Simulation summary

At the DFT (PBEsol) level, a neutral N interstitial (Nᵢ) in monoclinic YScHf₂P₄ (P2/m) (32-atom supercell) shows a density of states within about 0.4 eV of the Fermi level of 0.310 states/eV per atom. According to hybrid DFT (HSE06), orthorhombic La₂PdAu₃Ge₄ (C222) has a density of states within about 0.4 eV of the Fermi level of 0.331 states/eV per atom. According to r2SCAN+SOC, a substitutional Hf impurity at the Ti site (Hf(Ti)) in cubic TiTaCr₄ (F-43m) (1 in every 4 substituted) has a density of states within about 0.4 eV of the Fermi level of 0.680 states/eV per atom. At the DFT-LDA level, a substitutional Cu impurity at the Ir site (Cu(Ir)) in tetragonal Mg₄IrZn (I4/mcm) (1 in every 8 substituted) shows a density of states within about 0.4 eV of the Fermi level of 0.407 states/eV per atom. According to hybrid DFT (HSE06), trigonal Ag₃ZnAl₆ (P-3m1) has a density of states within about 0.4 eV of the Fermi level of 0.270 states/eV per atom. According to DFT-LDA, Pt5Cu3 (R-3m) has a density of states within about 0.4 eV of the Fermi level of 0.717 states/eV per atom. According to optPBE-vdW, a substitutional Te impurity at the S site (Te(S)) in orthorhombic Pd₃S (Cmcm) (25% Te-doped) has a density of states within about 0.4 eV of the Fermi level of 0.639 states/eV per atom. According to DFT (r2SCAN), a substitutional Bi impurity at the Nb site (Bi(Nb)) in rhombohedral Sc₃NbO (R-3m) (1 in every 7 substituted) has a density of states within about 0.4 eV of the Fermi level of 0.823 states/eV per atom. At the HSE12 level, monoclinic Ti₈Nb₂CrSb₅ (C2) shows a density of states within about 0.4 eV of the Fermi level of 0.480 states/eV per atom. According to r2SCAN+D3(BJ), tetragonal MgMoPd₆ (P4/mmm) has a density of states within about 0.4 eV of the Fermi level of 0.543 states/eV per atom. At the r2SCAN+SOC level, a neutral Ti vacancy (V(Ti)) in tetragonal Ti₄MoIr₃ (I4/mmm) (32-atom supercell) shows a density of states within about 0.4 eV of the Fermi level of 0.399 states/eV per atom. According to DFT (PBEsol), a neutral Pd antisite on the Pt site (Pd(Pt)) in orthorhombic RhPtPdSn (Pmmm) (32-atom supercell) has a density of states within about 0.4 eV of the Fermi level of 0.779 states/eV per atom. According to hybrid DFT (HSE06), tetragonal Ra₂HgAs₂ (P4/mbm) has a density of states within about 0.4 eV of the Fermi level of 0.296 states/eV per atom. At the OFR2 level, a substitutional H impurity at the O site (H(O)) in cubic Sc₃SnO (Pm-3m) (1 in every 8 substituted) shows a density of states within about 0.4 eV of the Fermi level of 0.887 states/eV per atom. According to DFT (PBEsol), a neutral Ni-on-Pt antisite in YPt2Ni3 (P6/mmm) (36-atom cell) has a density of states within about 0.4 eV of the Fermi level of 1.083 states/eV per atom, a spin polarisation near the Fermi level of -12.99 % and a largest spin moment on one atom of 0.261 μB. At the hybrid DFT (HSE06) level, In substituting for Ge in Zr5TaGe4 (P4/m) (1 in 12) shows a density of states within about 0.4 eV of the Fermi level of 0.532 states/eV per atom. According to DFT (PBEsol), rhombohedral Sc₃InO (R-3m) has a density of states within about 0.4 eV of the Fermi level of 0.678 states/eV per atom. According to MS-PBEl, bcc Ta has a density of states within about 0.4 eV of the Fermi level of 1.341 states/eV per atom. At the TM level, tetragonal Ba₃SrMg₄ (P4/mmm) shows a density of states within about 0.4 eV of the Fermi level of 1.020 states/eV per atom. At the r2SCAN+SOC level, orthorhombic WMoGe₄ (Cmmm) shows a density of states within about 0.4 eV of the Fermi level of 0.210 states/eV per atom. According to hybrid DFT (HSE06), orthorhombic W₆SeS₃ (Amm2) has a density of states within about 0.4 eV of the Fermi level of 0.581 states/eV per atom. At the rev-vdW-DF2 level, cubic SnPtGe (F-43m) shows a density of states within about 0.4 eV of the Fermi level of 0.419 states/eV per atom. According to hybrid DFT (HSE06), a neutral N antisite on the C site (N(C)) in trigonal Hf₂Nb₄CN₅ (P3m1) (48-atom supercell) has a density of states within about 0.4 eV of the Fermi level of 0.225 states/eV per atom. According to OFR2, a substitutional Lu impurity at the Mo site (Lu(Mo)) (site 1 of 2) in hexagonal MoN (P6₃/mmc) (1 in every 16 substituted) has a density of states within about 0.4 eV of the Fermi level of 0.406 states/eV per atom. At the SOGGA level, hexagonal TiNi₂ (P6₃/mmc) shows a density of states within about 0.4 eV of the Fermi level of 1.338 states/eV per atom. At the MS-B86bl level, tetragonal RuSn₂ (I4/mcm) shows a density of states within about 0.4 eV of the Fermi level of 0.664 states/eV per atom. According to DFT (r2SCAN), a substitutional Ga impurity at the Al site (Ga(Al)) (site 3 of 3) in orthorhombic Sr₂Au₃AgAl₄ (C222) (1 in every 12 substituted) has a density of states within about 0.4 eV of the Fermi level of 0.444 states/eV per atom. According to r2SCAN+SOC, a substitutional Zr impurity at the Mo site (Zr(Mo)) in monoclinic MoB (C2/c) (1 in every 14 substituted) has a density of states within about 0.4 eV of the Fermi level of 0.402 states/eV per atom. At the r2SCAN+SOC level, a substitutional Mg impurity at the Hg site (Mg(Hg)) in tetragonal RhHg₂ (P4/mmm) (1 in every 16 substituted) shows a density of states within about 0.4 eV of the Fermi level of 0.388 states/eV per atom. According to hybrid DFT (HSE06), a substitutional Mg impurity at the Zn site (Mg(Zn)) in trigonal BaLaZn₂Si₂ (P-3m1) (1 in every 8 substituted) has a density of states within about 0.4 eV of the Fermi level of 0.440 states/eV per atom. According to r2SCAN+rVV10, a substitutional Ni impurity at the Pt site (Ni(Pt)) (next to 3 Co, 3 Cu and 6 Pt) in rhombohedral Co₂Pt₂Cu₃ (R3m) (25% Ni-doped) has a density of states within about 0.4 eV of the Fermi level of 0.671 states/eV per atom, a spin polarisation near the Fermi level of -53.05 %, a net spin moment of the cell of 8.547 μB and a largest spin moment on one atom of 2.066 μB. According to vdW-DF, a neutral Ir-on-La antisite in LaIrCoP2 (I-4m2) (25-atom cell) has a density of states within about 0.4 eV of the Fermi level of 0.623 states/eV per atom.